Calculated properties

Ag2S (Fd-3m) by r²SCAN+rVV10 => formation energy -0.10 eV/atom [lab value: Ag2S (α orthorhombic, P21/c): formation enthalpy -32.59 kJ/mol, or -0.1126 eV/atom (298.15 K)]
ArSi₃O₆ (R-3m), temperature: 1200 by PET-MAD corrected by r²SCAN, by classical dynamics at 300 K => α_L(300 K) from MD with a DFT-corrected MLIP -4.3 ppm/°C